ScZrIn₂ (space group Cmmm) by r²SCAN -> electric field gradient (EFG) V_zz at scandium nuclei 1.64 ×10²¹ V/m², η of the EFG at Sc 0.97, Sc quadrupolar coupling constant C_Q (absolute value) 8.71 MHz, highest Sc NQR frequency 1.68 MHz, electric field gradient (EFG) V_zz at zirconium nuclei -4.55 ×10²¹ V/m², η of the EFG at Zr 0.55
C₁₀H₁₈CdO₉ (space group C2/c) by r2SCAN+rVV10 -> electric field gradient (EFG) V_zz at cadmium nuclei 1.96 ×10²¹ V/m², η of the EFG at Cd 0.40
ordered Cs₀.₅Li₀.₅FeBr₄ (space group C2/m) by r2SCAN+U+rVV10 -> electric field gradient (EFG) V_zz at cesium nuclei -6.79 ×10²¹ V/m², η of the EFG at Cs 0.86, Cs quadrupolar coupling constant C_Q (absolute value) 0.563 MHz, highest Cs NQR frequency 0.111 MHz, electric field gradient (EFG) V_zz at lithium nuclei 0.033 ×10²¹ V/m², η of the EFG at Li 0.87
MgGa14Sn (space group Amm2) by r²SCAN -> electric field gradient (EFG) V_zz at magnesium nuclei 0.54 ×10²¹ V/m², η of the EFG at Mg 0.27, Mg quadrupolar coupling constant C_Q (absolute value) 2.59 MHz, highest Mg NQR frequency 0.767 MHz, electric field gradient (EFG) V_zz at tin nuclei -2.78 ×10²¹ V/m², η of the EFG at Sn 0.03
CoRu (space group Pmma) by r²SCAN -> electric field gradient (EFG) V_zz at cobalt nuclei 1.80 ×10²¹ V/m², η of the EFG at Co 0.57, Co quadrupolar coupling constant C_Q (absolute value) 18.2 MHz, highest Co NQR frequency 3.78 MHz, electric field gradient (EFG) V_zz at ruthenium nuclei -1.56 ×10²¹ V/m², η of the EFG at Ru 0.40
La₂AuScTe₅ (space group Cmc2₁) by r2SCAN+rVV10 -> electric field gradient (EFG) V_zz at scandium nuclei -1.37 ×10²¹ V/m², η of the EFG at Sc 0.64, Sc quadrupolar coupling constant C_Q (absolute value) 7.27 MHz, highest Sc NQR frequency 1.49 MHz
C₉H₁₄Br₅Cu₂N (space group P1̄) by r2SCAN+rVV10 -> electric field gradient (EFG) V_zz at nitrogen nuclei 0.65 ×10²¹ V/m², η of the EFG at N 0.96, N quadrupolar coupling constant C_Q (absolute value) 0.322 MHz, highest N NQR frequency 0.318 MHz
La2MgMnO6 (space group R-3) by r2SCAN+U -> electric field gradient (EFG) V_zz at lanthanum nuclei 7.43 ×10²¹ V/m², η of the EFG at La 0.00, La quadrupolar coupling constant C_Q (absolute value) 37.0 MHz, highest La NQR frequency 7.94 MHz, electric field gradient (EFG) V_zz at magnesium nuclei 0.28 ×10²¹ V/m², η of the EFG at Mg 0.00
TlSnBrF₂ (space group P2₁/m) by r2SCAN+rVV10 -> electric field gradient (EFG) V_zz at thallium nuclei -5.69 ×10²¹ V/m², η of the EFG at Tl 0.03, electric field gradient (EFG) V_zz at tin nuclei -25.1 ×10²¹ V/m², η of the EFG at Sn 0.21, electric field gradient (EFG) V_zz at bromine nuclei 5.45 ×10²¹ V/m², η of the EFG at Br 0.12
LaCrWO₆ (space group P3̄1c) by r2SCAN+U -> electric field gradient (EFG) V_zz at lanthanum nuclei -6.93 ×10²¹ V/m², η of the EFG at La 0.00, La quadrupolar coupling constant C_Q (absolute value) 34.5 MHz, highest La NQR frequency 7.40 MHz, electric field gradient (EFG) V_zz at chromium nuclei 0.019 ×10²¹ V/m², η of the EFG at Cr 0.00
Sc₂Pd₃Al₉ (space group C2/c) by r²SCAN -> electric field gradient (EFG) V_zz at scandium nuclei -0.59 ×10²¹ V/m², η of the EFG at Sc 0.40, Sc quadrupolar coupling constant C_Q (absolute value) 3.12 MHz, highest Sc NQR frequency 0.658 MHz
Sc8Pd2Pt (space group C2/m) by r²SCAN -> electric field gradient (EFG) V_zz at palladium nuclei -8.96 ×10²¹ V/m², η of the EFG at Pd 0.17, Pd quadrupolar coupling constant C_Q (absolute value) 143 MHz, highest Pd NQR frequency 42.7 MHz